Simulation summary

gaseous Sr(OH)⁻, singlet, anion of: hydroxostrontium by ωB97X-D3(BJ) => distance between Sr and O 2.184 Å